Calculated properties

iron monostannide (space group #12) by r2SCAN → elastic tensor component C44 49.1 GPa, elastic tensor component C55 50.2 GPa, elastic tensor component C66 44.2 GPa, elastic tensor component C15 -1.1 GPa, elastic tensor component C25 23.8 GPa, elastic tensor component C35 -1.2 GPa
Pd2CrO6 (space group P-1) by r²SCAN+rVV10 → elastic tensor component C24 55.9 GPa, elastic tensor component C25 1.5 GPa, elastic tensor component C26 0.4 GPa, elastic tensor component C34 78.9 GPa, elastic tensor component C35 1.5 GPa, elastic tensor component C36 2.6 GPa